First-principles data

[G₀W₀@r²SCAN + r²SCAN relaxation energies] alpha-TeO₂ (space group P4₁2₁2, #92), lithium-on-tellurium substitution (remark: the host's gap may be too narrow; the carriers probably lie mostly on the host's atoms; not converged with the cell's size; not checked against measurements): (−/3−) level relative to the valence band maximum = 1.65 eV
[r2SCAN meta-GGA] monoclinic HfO₂, silicon-on-hafnium substitution neighboring a tin-on-hafnium substitution, charge-state-specific ground-state geometry (remark: not checked against measurements): relaxation volume of the defect with charge 0 = 2.8 Å3, dE_f/dε for biaxial strain in the (001) plane, tension positive, q = 0 = 188 meV/%, formation energy change per unit tensile strain under [100] uniaxial stress, defect charge 0 = 38 meV/%
[PBE0-D4//rev-vdW-DF2] solid Ba(C5Me5)2(C4H13N3) (C4H13N3 has SMILES NCCNCCN), molecular crystal, SG C2/c, 4 f.u./primitive cell, disordered structure treated as ordered (remark: the same calculation in rev-vdW-DF2 missed its lab check on differences between like compounds; melting and decomposition are ignored; this method overstates metal-organics' vapor pressures, on average over tenfold; a very soft mode may overstate the entropy and pressure): log10 vapour pressure (Pa) at 25 °C = -6.9, log10 vapour pressure (Pa) at 225 °C = 3.1, log10 vapour pressure (Pa) at 275 °C = 4.4, log10 vapour pressure (Pa) at 325 °C = 5.5, T_sub at a vapor pressure of 1 Torr = 468 K
[HSE06-D3(BJ)//r²SCAN+rVV10] α-cristobalite SiO2(101) with 4.9 single silanols per nm², reaction Ga-O-H* + SiMe3(NMe2) → Ga-O-SiMe3* + HNMe2 (next cycle's ligand exchange; following O-H* + GaMe3 → O-GaMe2* + CH4 and then O-GaMe2* + H2O → O-GaMe(OH)* + CH4 and then O-GaMe(OH)* + H2O → O-Ga(OH)2* + CH4; the grafted Ga is bonded to one O and one OH of the surface), 1.63 nm² cell (remark: r2SCAN+rVV10 missed its lab check on barriers; a higher saddle may lie on the way; the barrier may be largely the molecule's release from another site; the starting surface has a lower form): intrinsic activation energy (adsorbed state to transition state) = 1.38 eV, ΔE_TS (vs. separated reactants) = -0.05 eV, reverse barrier from the adsorbed products = 1.10 eV
[rev-vdW-DF2] Ni(Me-amd)2 adsorbed on Al/Ni-terminated NiAl(110) precovered with 2.4 Me-amd per nm², 1.64 nm² cell, Me-amd: N,N'-dimethylacetamidinate (remark: this method missed its lab check on clean surfaces; an adsorbed state may be short-lived): ΔE_ads (negative for stable adsorption) = -1.69 eV
[ωB97X-D3(BJ)] initial complex formed between W(CH₃O)Cl₄ and CH₃OH in the gas phase before protolytic cleavage to W(CH₃O)₂Cl₃ and HCl, 2S+1 = 2: H-Cl bond distance (bond that forms during the reaction) = 2.38 Å, Mayer bond order of the H–Cl bond formed in the reaction = 0.04
[r2SCAN meta-GGA] Ga-Zn-O in the amorphous phase (Ga:Zn at. ratio 2:1), O atom (bonded to 3 Ga; 2.80 Å from the defect) at an O vacancy (charge +2; the missing O was bonded to 2 Ga and 1 Zn; nearest metals Zn at 2.2 Å, Ga at 2.9 Å, Ga at 3.4 Å, Ga at 3.4 Å and Zn at 3.4 Å) (remark: such values missed their lab check; a learned potential made the glass; includes a lasting rearrangement of the glass): ¹⁷O QCC (C_Q) = 5.54 MHz, asymmetry parameter η of the electric field gradient tensor = 0.26
[DFT (PBEsol)] Mo(110) (clean), band of the C-H stretch of CH3 bonded to two Mo and Pt (the highest in wavenumber of 3 such; one mode per cell) at the reacting site after the step Pt(MeCp)Me3 → Pt(MeCp)Me2* + Me*, 1.1 nm² supercell (remark: such values missed their lab check in r2SCAN+rVV10; other bonds also changed, which the equation doesn't show; the product may have lower forms): harmonic vibrational frequency = 2973 cm⁻¹
[r²SCAN molecular dynamics] clean β-Si₃N₄ (0001) surface after reconstruction, one impact of a neutral 25 eV Br atom, perpendicular impact aimed 0.1 Å from the highest Si atom, trajectory 0.10 Å from an Si lying 0.6 Å below the top and 1.66 Å from an N at the top, slab temperature 0 K, depth increasing into the slab from zero at the host's highest atom, negative above it (remark: one trajectory, not a mean): projectile KE after 68.2 fs = 1.36 eV, projectile KE after 106.8 fs = 0.73 eV, projectile KE after 136.5 fs = 2.26 eV, projectile KE after 164.2 fs = 2.09 eV, projectile KE after 228.3 fs = 0.73 eV, projectile KE after 269.9 fs = 0.65 eV
[r2SCAN meta-GGA] amorphous In-Zn oxide (In:Zn = 5:1), O atom (bonded to 3 In; to 4 In without the defect; 2.88 Å from the defect) at an O vacancy holding one H (charge -1; as H on metal; the missing O was bonded to 4 In; nearest metals In at 1.7 Å, In at 2.4 Å, In at 2.4 Å, In at 2.8 Å and Zn at 3.4 Å) (remark: not checked against measurements; a learned potential made the glass; metals trap two of the electrons, and in HSE06 such forms are almost never as stable as charge +1; without the cell's charged background, about 0.2 eV higher per unit of positive charge; with the core hole its sign may differ): initial-state chemical shift of the O 1s binding energy from its mean in the defect-free film = -0.03 eV, initial-state O 1s core-level binding energy shift relative to the same atom in the defect-free structure = -0.38 eV
[PBEsol on r²SCAN geometries] IrSi (space group Pnma), interstitial Mo (remark: not checked against measurements): solution energy of Mo relative to bulk Mo = 3.23 eV
[r2SCAN meta-GGA] amorphous 1:2:1 indium-gallium-zinc oxide, O atom (bonded to 2 Ga and 1 Zn at 1.83 to 1.93 Å), sample 7, generated by quenching, no defect introduced (remark: such values missed their lab check; a learned potential made the glass): ¹⁷O QCC (C_Q) = 5.65 MHz, asymmetry parameter η of the electric field gradient tensor = 0.54
[CCSD(T)//ωB97X-D3(BJ)] gas-phase dissociative electron attachment e⁻ + SeMe(NHtBu) → SeMe + NHtBu⁻ (remark: not checked against measurements): minimum energy thermochemically required for the reaction at 0 K = 1.52 eV
[PBE0-D3(BJ)/SMD//B3LYP-D4 with no outer waters] aqueous conversion of [Ce(C7H4O3)(H2O)6]⁺ (square antiprismatic, doublet, ligand bound by 1 carboxyl O and 1 phenolic O) to [Ce(C7H4O3)(H2O)5]⁺ (capped trigonal prismatic, doublet, ligand bound by 1 carboxyl O and 1 phenolic O), balanced by liquid water; ligand, in any protonation state: salicylate (remark: not checked against measurements): standard Gibbs energy difference (products − reactants) at 25 °C = -5.4 kJ mol⁻¹
[r2SCAN meta-GGA] cubic BAs (space group F-43m, #216), copper-on-boron substitution, in the q = -2 charge state (remark: such values missed their lab check, which had only other elements; one k-point can split like atoms by about 0.3 eV): initial-state B 1s BE shift vs. the perfect crystal (avg. of 11 atoms, 3.4 Å from defect center) = -0.88 eV
[rev-vdW-DF2] reaction Ni(tmeda)Cl2(g) + SiH4(g) → Ni(s) + tmeda(g) + SiCl2(g) + 2 H2(g), tmeda: tetramethylethylenediamine (remark: this method missed its lab check, putting depositions too far uphill): ΔE_elec of reaction = 0.45 eV, ΔG_rxn (200 °C, each gas at 1 bar) = -1.22 eV, ΔG_rxn (300 °C, each gas at 1 bar) = -1.53 eV, ΔG_rxn (400 °C, each gas at 1 bar) = -1.83 eV
[ωB97M-V/SMD//B3LYP-D4 with no outer waters] [Pd(C₂O₄)(OH)(H₂O)]⁻ in aqueous solution, square planar, singlet, ligand bound by 2 carboxyl O; ligand, in any protonation state: oxalate: E_HOMO = -9.256 eV, LUMO energy (may be a diffuse state) = 0.377 eV, implicit-solvent free energy of solvation = -306.6 kJ mol⁻¹, total dipole moment (COM origin) = 13.51 D
[r2SCAN meta-GGA] rock salt GaN with Be on 12.5% of the cation sites and Ge on 12.5% of the cation sites, stress-free, one quasi-random Ga36Be6Ge6N48 cell (remark: the same calculation in r2SCAN+rVV10 missed its lab check): total energy relative to the wurtzite structure = 907.9 meV per formula unit
[harmonic transition-state theory on optB88-vdW//rev-vdW-DF2] WCl₄–O bond-breaking step WOCl₄* → WCl₄* + O* on Si-terminated t-WSi₂(112) with 3.2 N(CH₃)₂ nm⁻² preadsorbed, 1.24 nm² surface supercell (remark: the same calculation in rev-vdW-DF2 missed its lab check on clean surfaces' barriers; the barrier may be far too high, as the path may not begin at the reactant's lowest pose; the surface itself rearranges; the path may rise further; only an estimate, as no saddle converged; may be too fast, as any rise to the separated fragments isn't counted): log10 of the forward rate constant in s⁻¹ at 200 °C = -2.1, log10 of the forward rate constant in s⁻¹ at 300 °C = 0.5, log10 of the forward rate constant in s⁻¹ at 400 °C = 2.4
[r2SCAN meta-GGA] amorphous 1:3:6 indium-gallium-zinc oxide, Zn atom (bonded to 3 O and 1 H; to 4 O without the defect; 1.72 Å from the defect) at an O vacancy holding one H (charge +1; as H on metal; the missing O was bonded to 1 Ga and 2 Zn; nearest metals Zn at 1.8 Å, Ga at 1.8 Å, Ga at 2.8 Å, Zn at 2.9 Å and Zn at 3.4 Å) (remark: such values missed their lab check; a learned potential made the glass): ⁶⁷Zn quadrupolar coupling constant C_Q = -11.5 MHz, asymmetry parameter η of the electric field gradient tensor = 0.83
[r²SCAN+rVV10] (Ca, Hf) co-doped layered hexagonal AlN with 16.7% Ca and 16.7% Hf on the cation sites, layers held flat, wz (0001) in-plane lattice, ε_∥ = +3%, 1 SQS, Al₃₂Ca₈Hf₈N₄₈ (remark: not checked against measurements): a = 3.397 Å, unit-cell edge c = 4.492 Å
[PBE0-D3(BJ) on r²SCAN+rVV10 geometries] amorphous phase of Ta₃N₅, reaction Ta-N + HCl → Ta-Cl + H-N of one molecule with one Ta-N bond, for cleavage of one 2 Å bond selected for a low transition-state energy, where the attacked Ta has 5 N neighbors and the departing N has 3 Ta neighbors, with angles of 113° and 137° to the bond at that N (remark: a learned potential made the glass): calculated electronic gap of the cell at k = 0 before the gas molecule enters = 3.08 eV
[r2SCAN meta-GGA] 4H-SiC, boron-on-silicon substitution neighboring a scandium-on-silicon substitution, 4H polytype, charge 0, on the Si site with 4 C at 1.88 to 1.89 Å, atom: C with 1 B at 1.61 Å, 1 C at 1.84 Å, 2 Si at 1.99 to 2.00 Å and 1 Sc at 2.34 Å, 1.6 Å from the defect: net Bader charge on C in the ground state = -1.97 e, change in C Bader charge relative to the perfect crystal = 0.76 e
[harmonic transition-state theory on r²SCAN+rVV10//rev-vdW-DF2] reaction Cu(dmap)2* → Cu(CH₃N(CH₃)CH₂C(CH₃)O)(dmap)* + H* on Al-terminated θ-CuAl₂(001) precovered with 5.5 C₂H₅ per nm², 1.83 nm² cell, dmap: 1-dimethylamino-2-propoxide (remark: the same calculation in rev-vdW-DF2 missed its lab check on clean surfaces' barriers; the surface itself rearranges; the layer rearranges into a higher form than its reference, and a lower one may exist; an adsorbed state may be short-lived; it may split as it lands; may be too fast, as any rise to the separated fragments isn't counted): log10 of the forward rate constant in s⁻¹ at 200 °C = -7.0, log10 of the forward rate constant in s⁻¹ at 300 °C = -3.4, log10 of the forward rate constant in s⁻¹ at 400 °C = -0.8